Within r2SCAN+rVV10, Cs$_2$TlMnCl$_6$ [Fm-3m, cubic] is found to have an atomic volume of 29.6 Å3/atom.